| crystal | symmetry | functional | volume [Å³/atom] |
|---|---|---|---|
| Pb2SnTiO6 | Amm2 | DFT-PBE | 13.9 |